DFT results

InAuNiSn (P3m1, #156), neutral Ni vacancy (VNi) (next to 2 Au and 6 Sn), 36-atom cell; DFT (PBEsol); density of states within about 0.4 eV of the Fermi level: 0.481 states/eV per atom
LiZnCl₃, sheet; r²SCAN+rVV10; computed widest gap near the Fermi level: 5.391 eV; computed gap between filled and empty levels: 5.391 eV
LaYAl2 (Fm-3m); HSE06 hybrid DFT; density of states within about 0.4 eV of the Fermi level: 0.303 states/eV per atom
MgCd₇Te₈ (I-42m, #121), vanadium substituting for Cd (site 3 of 3), 1 in 14; r2SCAN meta-GGA; net spin moment of the cell: 3 μB; largest spin moment on one atom: 2.676 μB
Ta₂Zn₃Al₃ (Pmmm, #47), Ag substituting for Zn (AgZn) (next to 4 Al, 4 Ta and 4 Zn), 1 in 12; rev-vdW-DF2; density of states within about 0.4 eV of the Fermi level: 0.315 states/eV per atom
AgIn3Sb2Te2 (P-4m2), Al substituting for In (next to 2 Sb and 2 Te), 1 in 12; r2SCAN meta-GGA; substitution energy: -0.07 eV
Hf2NbC3 (P-3m1); r2SCAN meta-GGA; volume: 12.0 Å³ per atom
HfCu2 (I4/mmm), (110) surface, 4.6 Å film; DFT (PBEsol); density of states within about 0.2 eV of the Fermi level: 0.498 states/eV per atom
(100)-oriented NbPt surface (Pmma, #51), 6.9 Å film; r2SCAN meta-GGA; density of states within about 0.2 eV of the Fermi level: 1.055 states/eV per atom
CeRhIn₅ (P4/mmm, #123), Au substituting for Rh (AuRh), 1 in 4; DFT (PBEsol); largest spin moment on one atom: 0.549 μB
MoWNi₄Si₆ (Pm, #6); PET-OMat-S (machine-learned potential); transverse speed of sound in a polycrystal: 3.585 km/s; elastic Debye temperature: 505.4 K
Sc2S2Se (Immm), Ti substituting for Sc, 1 in 18; PBE0 (remark: doubtful: the run may have ended in a false, metastable or unconverged electronic or spin state); computed widest gap near the Fermi level: 2.541 eV; computed gap between filled and empty levels: 2.541 eV
Mg4Hf4Sb3As (Amm2); PET-OMat-S (machine-learned potential); shear modulus (Hill average): 30.93 GPa; Young's modulus (Hill average): 80.36 GPa; highest zone-centre vibration of the computed cell: 260.0 cm⁻¹; energy of mixing from MgHfSb and MgHfAs in the I4/mmm structure: 13.59 meV/atom; Poisson's ratio (Hill average): 0.299; longitudinal speed of sound in a polycrystal: 3.750 km/s
La₂Ni₂Zn (C2/m, #12); DFT (PBEsol); computed band gap: 0.00 eV
InGa₂Al₂BAs₆ (Cm, #8); SOGGA11; energy of formation: -0.22 eV per atom
(001)-oriented ZnAs₂ surface (P4₃2₁2, #96), 9.7 Å film; HSE06 hybrid DFT; computed band gap: 1.77 eV [measured: bulk ZnAs2 (P21/c): band gap 0.92 eV]
Sc₄AsP₂S (Cmmm, #65); r2SCAN meta-GGA; lattice constant a: 7.540 Å; lattice constant b: 10.65 Å; lattice constant c: 3.771 Å; density: 3.824 g/cm³; mean distance to the nearest neighbour: 2.662 Å; mean distance from As to its 6 nearest neighbours: 2.669 Å
Ru2CoPtAl4 (Cmmm), neutral Al-on-Ru antisite, 32-atom cell, from the pure elements; r2SCAN meta-GGA; defect formation energy: 1.13 eV
(010)-oriented Sr₈MgIn₂ surface (Immm, #71), 9.6 Å film; HSE06 hybrid DFT; work function: 2.50 eV
InBi3Te4 (I4/mmm); DFT (PBEsol); lowest optical phonon at the zone centre (negative if imaginary): 22.68 cm⁻¹
Sr₂Ir₃AgGa₄ (C222, #21); SOGGA; density of states within about 0.4 eV of the Fermi level: 0.466 states/eV per atom
CuCoCr₄S₈ (F-43m, #216), neutral S vacancy (VS) (next to 1 Co and 3 Cr), 28-atom cell, from the pure elements; HSE06 hybrid DFT (remark: doubtful: it includes the strain energy of another functional's geometry); defect formation energy: 1.82 eV
Ru₃OsP₂O₁₀ (C2/m, #12); r2SCAN meta-GGA; computed band gap: 0.00 eV
(110)-oriented Tl₂TiCl₂Br₄ surface (C2/m, #12), 11.5 Å film; HSE06 hybrid DFT; mean distance to the nearest neighbour: 2.626 Å; distance between the film's outermost nuclei: 9.124 Å; shortest distance between two atoms: 2.283 Å
Pt3Sb2 (Ibam), (110) surface, 11.1 Å film; MVS; density of states within about 0.2 eV of the Fermi level: 0.396 states/eV per atom
HfVS2Se2 (Pm), sheet, 2 layers; DFT-LDA; density of states within about 0.2 eV of the Fermi level: 0.540 states/eV per atom; spin polarisation near the Fermi level: 81.44 %; largest spin moment on one atom: 1.037 μB
BaSn₅Te₆ (C2/m, #12); r2SCAN meta-GGA; volume: 34.6 Å³ per atom
(11-20)-oriented Cs₄RbCuSb₂ surface (R-3m, #166), 12.7 Å film; HSE12; computed band gap: 0.89 eV
SnSi₃CGe₃ (Pmm2, #25), Al substituting for Si (AlSi) (next to 2 C), 8.33% Al; DFT-LDA; density of states within about 0.4 eV of the Fermi level: 0.155 states/eV per atom
(010)-oriented AgCuO₂ surface (P2₁/c, #14), 4.9 Å film; rev-vdW-DF2; computed band gap: 0.00 eV
Y2Ni3 (Cmce); r2SCAN meta-GGA; energy of formation: -0.38 eV per atom
V3Te2 (I4/mmm), P substituting for Te, 1 in 10; r2SCAN meta-GGA (remark: doubtful: it includes the strain energy of another functional's geometry); substitution energy: -0.50 eV